Simulation summary

When IrCr3O8 (space group Cmmm, #65) is calculated with HSE06, the Heyd–Scuseria–Ernzerhof (HSE06) energy gap Eg is 0.00 eV.
When LuUF8 (space group P-4) is calculated with HSE06, the Heyd–Scuseria–Ernzerhof (HSE06) energy gap Eg is 3.31 eV.
When V2LiF6 (space group P312, #149) is calculated with HSE06, the Heyd–Scuseria–Ernzerhof (HSE06) energy gap Eg is 1.13 eV.
When MnCoZn2O4 (space group Pm, #6) is calculated with HSE06, the Heyd–Scuseria–Ernzerhof (HSE06) energy gap Eg is 1.22 eV.